DFT results

- 4H-carborundum (#186), F substitutional on C (F_C), 4H polytype, charge 0, spin 1/2, on the quasi-cubic site of C, about Cs symmetry, nucleus: C with 4 Si at 1.87 to 1.89 Å, 4.4 Å from the atom with the most spin, mean of 2 alike: hybrid DFT (HSE06) isotropic ¹³C hyperfine coupling a 31.2 MHz, axial ¹³C hyperfine coupling b (A∥ = a + 2b) 1.83 MHz, net spin on the atom (in its Voronoi cell) 0.020 electrons, net s spin on the atom (in its PAW sphere) 0.004 electrons, net p spin on the atom (in its PAW sphere) 0.010 electrons